Simulation summary

GGA-PBE gives CaY6Li (P-6m2) a N(E) within ~0.2 eV of E_F of 2.048 states/eV per atom, a G_Hill of 13.26 GPa, a Hill-averaged Young's modulus of 34.84 GPa, a stiffness matrix element C11 of 53.28 GPa, a stiffness matrix element C12 of 24.86 GPa and a stiffness matrix element C13 of 16.13 GPa.
GGA-PBE predicts that Ge2 Mo1 Si2 Ti1 (C2, No. 5) (-1.2% biaxial strain in the (100) plane) has a N(E) within ~0.2 eV of E_F of 0.456 states/eV per atom.
TPSS predicts that rutile tungsten(IV) oxide (+2.4% biaxial strain in the (001) plane) (remark: doubtful) has a N(E) within ~0.2 eV of E_F of 0.231 states/eV per atom.
WC predicts that L10 PdPt has a N(E) within ~0.2 eV of E_F of 1.757 states/eV per atom and a mean Fermi velocity ⟨v_F⟩ of 3.478 10⁵ m/s.
GGA-PBEsol gives AuPb4 (Ccce) (+1.8% shear strain between [100] and [001]) a N(E) within ~0.2 eV of E_F of 0.500 states/eV per atom and a shearing stress of 0.251 GPa.
LDA predicts that Hg3 Se3 Sn1 Te1 (P4mm, No. 99) has a N(E) within ~0.2 eV of E_F of 0.332 states/eV per atom.
rSCAN gives C1 N1 Nb1 Ta1 (R3m, No. 160) a N(E) within ~0.2 eV of E_F of 0.274 states/eV per atom and a mean Fermi velocity ⟨v_F⟩ of 8.228 10⁵ m/s.
r²SCAN gives Pt3Zn3Ga2 intermetallic (Pmm2, No. 25) a N(E) within ~0.2 eV of E_F of 0.395 states/eV per atom.
GGA-PBE gives TaMoIn6 intermetallic (P4/mmm, No. 123) (remark: doubtful) a N(E) within ~0.2 eV of E_F of 0.282 states/eV per atom and a spin polarization near the Fermi level of 24.45 %.
GGA-PBE predicts that IrPtSi2 (iridium platinum silicide) (P21/m, No. 11) (+1% biaxial strain in the (010) plane) has a N(E) within ~0.2 eV of E_F of 0.139 states/eV per atom.
GGA-PBEsol predicts that In2NP (P3m1) (+2.25% shear strain between [11-20] and [0001]) has a N(E) within ~0.2 eV of E_F of 0.127 states/eV per atom, a ΔE vs. the undeformed cell of 0.843 meV/atom and a shearing stress of 0.602 GPa.
WC predicts that Pt3Hg intermetallic (Pm-3m, No. 221) (-0.8% biaxial strain in the (111) plane) has a N(E) within ~0.2 eV of E_F of 1.000 states/eV per atom and a mean Fermi velocity ⟨v_F⟩ of 3.816 10⁵ m/s.
GGA-PBE gives InAlSe3 (indium aluminum selenide) (P63/mmc, No. 194) (remark: doubtful) a N(E) within ~0.2 eV of E_F of 0.013 states/eV per atom.
GGA-PBEsol predicts that Ba1 Nb1 O6 Sr1 Ti1 (P4mm, No. 99) (+1.2% biaxial strain in the (001) plane) has a N(E) within ~0.2 eV of E_F of 0.204 states/eV per atom, a ΔE vs. the undeformed cell of 4.089 meV/atom and an average of the two in-plane principal stresses (tension taken as positive) of 4.468 GPa.
GGA-PBE predicts that Ni4TiZrSi4 (Cmmm) has a N(E) within ~0.2 eV of E_F of 0.681 states/eV per atom.
GGA-PBE gives WTi2VSi4 (tungsten titanium vanadium silicide) (Pmm2, No. 25) (-2.25% biaxial strain in the (001) plane, other dimensions held) a N(E) within ~0.2 eV of E_F of 0.533 states/eV per atom, a ΔE vs. the undeformed cell of 20.87 meV/atom and an average of the two in-plane principal stresses (tension taken as positive) of -10.63 GPa.
r²SCAN+rVV10 predicts that Sn7Si (P-43m) (remark: doubtful) has a N(E) within ~0.2 eV of E_F of 0.020 states/eV per atom.
AM05 gives Ge1 O4 W1 (P4/mmm, No. 123) a N(E) within ~0.2 eV of E_F of 0.534 states/eV per atom.
GGA-PBEsol gives MnFePdNi (Pmm2) a N(E) within ~0.2 eV of E_F of 0.888 states/eV per atom, a mean Fermi velocity ⟨v_F⟩ of 3.051 10⁵ m/s, a spin polarization near the Fermi level of -41.81 % and a maximum local spin moment of 3.248 μB.
LAK predicts that C1 N4 Nb3 Zr2 (Immm, No. 71) (on the lattice of Ti2Nb3CN4) has a N(E) within ~0.2 eV of E_F of 0.346 states/eV per atom.
GGA-PBEsol predicts that gallium mononitride (P-6m2, No. 187) has a N(E) within ~0.2 eV of E_F of 0.278 states/eV per atom, a mean Fermi velocity ⟨v_F⟩ of 4.991 10⁵ m/s and an energy relative to wurtzite of 831.8 meV/atom.
r²SCAN+D3(BJ) gives Al1 As1 In3 Sb3 (Pmmm, No. 47) a N(E) within ~0.2 eV of E_F of 0.480 states/eV per atom.
r²SCAN+rVV10 predicts that B1 N2 Sc1 (Cmm2, No. 35) has a N(E) within ~0.2 eV of E_F of 0.187 states/eV per atom and a mean Fermi velocity ⟨v_F⟩ of 3.003 10⁵ m/s.
vdW-DF-cx predicts that zinc germanium dinitride (P-6m2, No. 187) (on the lattice of ZnSiN2) has a N(E) within ~0.2 eV of E_F of 0.269 states/eV per atom and a mean Fermi velocity ⟨v_F⟩ of 4.309 10⁵ m/s.